First-principles data

A rhenium-for-zinc substitution (ReZn) in MgZn₇Se₈ [F-43m, No. 216] (ordered compound, not a random alloy, Wyckoff site 4b, 4 × Se at d_avg = 2.47 Å) was studied in HSE06 hybrid DFT, where its distance from the Re atom to its nearest neighbour, Se (charge +3) equals 2.35 Å, its displacement of the Re atom from the lattice site (charge +3) equals 0.03 Å, its distance from the Re atom to its nearest neighbour, Se (charge +2) equals 2.39 Å, its displacement of the Re atom from the lattice site (charge +2) equals 0.02 Å, its distance from the Re atom to its nearest neighbour, Se (charge +1) equals 2.42 Å and its displacement of the Re atom from the lattice site (charge +1) equals 0.02 Å.